Task: estimate the HSE06 ΔSCF result for an added N atom (bonded to 4 Al at 1.84 to 1.86 Å; 2.1 Å into the amorphous Al2O3 from the interface) at an O vacancy with 2 N in place of 2 O beside it (charge 0; 0.7 Å into the amorphous Al2O3 from the interface) in a stack of bilayer of a-Al2O3 on top of a-InGaZn4O7 (remark: atoms' shifts narrowly missed their lab check; one small model of the interface; includes a wider rearrangement of the stack; atoms move off their sites).
Answer: core-level N 1s binding energy (on a scale that puts the mean O 1s line of the amorphous Al2O3 at 531 eV, calibrated to one measured line of each element) 396.56 eV

Q: What does optB88-vdW//rev-vdW-DF2 give for SiH4/N(CH3)2-covered tetragonal WSi2(112) (Si-terminated, 4.0 N(CH3)2/nm²) (simulation cell of 1.24 nm² in the surface plane) (remark: the same calculation in rev-vdW-DF2 missed its lab check on clean surfaces)?
A: The energy of adsorption (negative = exothermic) is -0.32 eV and the coverage-induced change in adsorption energy from the clean surface (positive if weaker) is -0.05 eV.